DFT results

With r²SCAN, we obtain for LuIrSi [Pnma] (after r2SCAN structural relaxation, unit cell with b < a < c) a ballistic conductance per area (across the (001) plane) of 0.221 ×10¹⁵ S/m², a ballistic conductance per area (across the (100) plane) of 0.184 ×10¹⁵ S/m², a ballistic conductance per area (across the (010) plane) of 0.268 ×10¹⁵ S/m², a ballistic conductance per area (across the (110) plane) of 0.249 ×10¹⁵ S/m², a ballistic conductance per area (across the (101) plane) of 0.215 ×10¹⁵ S/m² and a ballistic conductance per area (across the (011) plane) of 0.273 ×10¹⁵ S/m².
Calculations on NiAs-type niobium monosulfide (r²SCAN geometry) with r²SCAN (remark: the lattice has imaginary phonons at 295 K in one or more functionals) yield a ballistic conductance per area (across the (0001) plane) of 0.908 ×10¹⁵ S/m², a ballistic conductance per area (across the (10-10) plane) of 0.971 ×10¹⁵ S/m², a ballistic conductance per area (across the (11-20) plane) of 0.969 ×10¹⁵ S/m² and a ballistic conductance per area (across the (10-11) plane) of 0.964 ×10¹⁵ S/m².
Calculations on Zr5Pd9P7 [Amm2] (r2SCAN-optimized geometry with lattice parameters a < c < b) with r²SCAN + SOC yield a ballistic conductance per area (across the (111) plane) of 0.145 ×10¹⁵ S/m².
Calculations on LuNiSi2 [Cmcm] (r2SCAN-optimized geometry with lattice parameters a < c < b) with HSE06 yield a ballistic conductance per area (across the (111) plane) of 0.549 ×10¹⁵ S/m².
With r²SCAN, we obtain for La2Te5 [Cmcm] (r2SCAN-optimized geometry with lattice parameters a < c < b) (remark: without dispersion, so weakly bound layers or chains may lie too far apart) a ballistic conductance per area (across the (111) plane) of 0.343 ×10¹⁵ S/m².
Calculations on TiCuGe [Pnma] (r2SCAN structure, axes b < a < c) with r²SCAN + SOC yield a ballistic conductance per area (across the (001) plane) of 0.321 ×10¹⁵ S/m², a ballistic conductance per area (across the (100) plane) of 0.472 ×10¹⁵ S/m², a ballistic conductance per area (across the (010) plane) of 0.332 ×10¹⁵ S/m², a ballistic conductance per area (across the (110) plane) of 0.366 ×10¹⁵ S/m², a ballistic conductance per area (across the (101) plane) of 0.438 ×10¹⁵ S/m² and a ballistic conductance per area (across the (011) plane) of 0.331 ×10¹⁵ S/m².
Calculations on SrAuCd [Pnma] (after r2SCAN structural relaxation, unit cell with b < a < c) with r²SCAN yield a ballistic conductance per area (across the (111) plane) of 0.439 ×10¹⁵ S/m².
Calculations on rock-salt LaS [Fm-3m] (r2SCAN structure) with PBEsol (remark: without dispersion, so weakly bound layers or chains may lie too far apart) yield a ballistic conductance per area (across the (001) plane) of 0.637 ×10¹⁵ S/m², a ballistic conductance per area (across the (110) plane) of 0.663 ×10¹⁵ S/m² and a ballistic conductance per area (across the (111) plane) of 0.673 ×10¹⁵ S/m².
With LAK, we obtain for HfAu [P4/nmm] (r2SCAN structure) a ballistic conductance per area (across the (001) plane) of 0.363 ×10¹⁵ S/m², a ballistic conductance per area (across the (100) plane) of 0.578 ×10¹⁵ S/m², a ballistic conductance per area (across the (110) plane) of 0.546 ×10¹⁵ S/m², a ballistic conductance per area (across the (101) plane) of 0.547 ×10¹⁵ S/m² and a ballistic conductance per area (across the (111) plane) of 0.524 ×10¹⁵ S/m².
With r²SCAN + SOC, we obtain for ScPtP [Pnma] (after r2SCAN structural relaxation, unit cell with b < a < c) (remark: its Fermi surface is small, so slight doping could change this greatly) a ballistic conductance per area (across the (001) plane) of 0.0396 ×10¹⁵ S/m², a ballistic conductance per area (across the (100) plane) of 0.0397 ×10¹⁵ S/m², a ballistic conductance per area (across the (010) plane) of 0.0463 ×10¹⁵ S/m², a ballistic conductance per area (across the (110) plane) of 0.0451 ×10¹⁵ S/m², a ballistic conductance per area (across the (101) plane) of 0.0379 ×10¹⁵ S/m² and a ballistic conductance per area (across the (011) plane) of 0.0451 ×10¹⁵ S/m².
Calculations on HfCuGe2 [P4/nmm] (r²SCAN geometry) with r²SCAN + SOC yield a ballistic conductance per area (across the (001) plane) of 0.405 ×10¹⁵ S/m², a ballistic conductance per area (across the (100) plane) of 0.598 ×10¹⁵ S/m², a ballistic conductance per area (across the (110) plane) of 0.548 ×10¹⁵ S/m², a ballistic conductance per area (across the (101) plane) of 0.581 ×10¹⁵ S/m² and a ballistic conductance per area (across the (111) plane) of 0.546 ×10¹⁵ S/m².
Calculations on SrHgSn [P63mc] (r²SCAN geometry) with HSE06 (remark: its Fermi surface is small, so slight doping could change this greatly) yield a ballistic conductance per area (across the (0001) plane) of 0.0328 ×10¹⁵ S/m², a ballistic conductance per area (across the (10-10) plane) of 0.0451 ×10¹⁵ S/m², a ballistic conductance per area (across the (11-20) plane) of 0.0448 ×10¹⁵ S/m² and a ballistic conductance per area (across the (10-11) plane) of 0.0428 ×10¹⁵ S/m².
Calculations on CrB-type niobium monoboride with r²SCAN (remark: not checked against measurements) yield a ballistic conductance per area (across the (001) plane) of 0.574 ×10¹⁵ S/m², a ballistic conductance per area (across the (100) plane) of 0.451 ×10¹⁵ S/m², a ballistic conductance per area (across the (010) plane) of 0.562 ×10¹⁵ S/m², a ballistic conductance per area (across the (110) plane) of 0.465 ×10¹⁵ S/m², a ballistic conductance per area (across the (101) plane) of 0.501 ×10¹⁵ S/m² and a ballistic conductance per area (across the (011) plane) of 0.573 ×10¹⁵ S/m².
Calculations on HfMoGe [Pnma] (after r2SCAN structural relaxation, unit cell with b < a < c) with LAK yield a ballistic conductance per area (across the (111) plane) of 0.292 ×10¹⁵ S/m².
With PBEsol, we obtain for IrCuAl2 [Cmme] (r2SCAN structure, axes a < c < b) a ballistic conductance per area (across the (001) plane) of 0.0682 ×10¹⁵ S/m², a ballistic conductance per area (across the (100) plane) of 0.122 ×10¹⁵ S/m², a ballistic conductance per area (across the (010) plane) of 0.108 ×10¹⁵ S/m², a ballistic conductance per area (across the (110) plane) of 0.126 ×10¹⁵ S/m², a ballistic conductance per area (across the (101) plane) of 0.112 ×10¹⁵ S/m² and a ballistic conductance per area (across the (011) plane) of 0.0865 ×10¹⁵ S/m².
With PBEsol, we obtain for NaPd3Si2 [Imm2] (r2SCAN structure, axes c < a < b) a ballistic conductance per area (across the (001) plane) of 0.267 ×10¹⁵ S/m², a ballistic conductance per area (across the (100) plane) of 0.231 ×10¹⁵ S/m², a ballistic conductance per area (across the (010) plane) of 0.278 ×10¹⁵ S/m², a ballistic conductance per area (across the (110) plane) of 0.266 ×10¹⁵ S/m², a ballistic conductance per area (across the (101) plane) of 0.269 ×10¹⁵ S/m² and a ballistic conductance per area (across the (011) plane) of 0.275 ×10¹⁵ S/m².
With LAK, we obtain for LaCoSi3 [I4mm] (r2SCAN structure) a ballistic conductance per area (across the (001) plane) of 0.373 ×10¹⁵ S/m², a ballistic conductance per area (across the (100) plane) of 0.413 ×10¹⁵ S/m², a ballistic conductance per area (across the (110) plane) of 0.426 ×10¹⁵ S/m², a ballistic conductance per area (across the (101) plane) of 0.419 ×10¹⁵ S/m² and a ballistic conductance per area (across the (111) plane) of 0.423 ×10¹⁵ S/m².
With HSE06, we obtain for ScRhSi2 [Pnma] (after r2SCAN structural relaxation, unit cell with b < a < c) a ballistic conductance per area (across the (111) plane) of 0.233 ×10¹⁵ S/m².
Calculations on ZrCo3B2 [P6/mmm] (r²SCAN geometry) with HSE06 (remark: the lattice has imaginary phonons at 295 K in one or more functionals) yield a ballistic conductance per area (across the (0001) plane) of 0.906 ×10¹⁵ S/m², a ballistic conductance per area (across the (10-10) plane) of 0.320 ×10¹⁵ S/m², a ballistic conductance per area (across the (11-20) plane) of 0.318 ×10¹⁵ S/m² and a ballistic conductance per area (across the (10-11) plane) of 0.781 ×10¹⁵ S/m².
Calculations on BaPd2Sb2 [P4/nmm] (r2SCAN structure) with LAK yield a ballistic conductance per area (across the (001) plane) of 0.180 ×10¹⁵ S/m², a ballistic conductance per area (across the (100) plane) of 0.529 ×10¹⁵ S/m², a ballistic conductance per area (across the (110) plane) of 0.526 ×10¹⁵ S/m², a ballistic conductance per area (across the (101) plane) of 0.494 ×10¹⁵ S/m² and a ballistic conductance per area (across the (111) plane) of 0.505 ×10¹⁵ S/m².
With PBEsol, we obtain for TlCu6S4 [I4/mmm] (r2SCAN structure) a ballistic conductance per area (across the (001) plane) of 0.106 ×10¹⁵ S/m², a ballistic conductance per area (across the (100) plane) of 0.265 ×10¹⁵ S/m², a ballistic conductance per area (across the (110) plane) of 0.237 ×10¹⁵ S/m², a ballistic conductance per area (across the (101) plane) of 0.263 ×10¹⁵ S/m² and a ballistic conductance per area (across the (111) plane) of 0.236 ×10¹⁵ S/m².
With PBEsol, we obtain for LaIr4B4 [P42/n] (r²SCAN geometry) a ballistic conductance per area (across the (001) plane) of 0.373 ×10¹⁵ S/m², a ballistic conductance per area (across the (100) plane) of 0.175 ×10¹⁵ S/m², a ballistic conductance per area (across the (110) plane) of 0.181 ×10¹⁵ S/m², a ballistic conductance per area (across the (101) plane) of 0.347 ×10¹⁵ S/m² and a ballistic conductance per area (across the (111) plane) of 0.326 ×10¹⁵ S/m².
Calculations on Ru7B3 [P63mc] (r²SCAN geometry) with HSE06 yield a ballistic conductance per area (across the (0001) plane) of 0.564 ×10¹⁵ S/m², a ballistic conductance per area (across the (10-10) plane) of 0.393 ×10¹⁵ S/m², a ballistic conductance per area (across the (11-20) plane) of 0.397 ×10¹⁵ S/m² and a ballistic conductance per area (across the (10-11) plane) of 0.537 ×10¹⁵ S/m².
With LAK, we obtain for BaZn5 [Cmcm] (r2SCAN-relaxed structure, c < b < a) a ballistic conductance per area (across the (001) plane) of 0.442 ×10¹⁵ S/m², a ballistic conductance per area (across the (100) plane) of 0.321 ×10¹⁵ S/m², a ballistic conductance per area (across the (010) plane) of 0.379 ×10¹⁵ S/m², a ballistic conductance per area (across the (110) plane) of 0.356 ×10¹⁵ S/m², a ballistic conductance per area (across the (101) plane) of 0.426 ×10¹⁵ S/m² and a ballistic conductance per area (across the (011) plane) of 0.426 ×10¹⁵ S/m².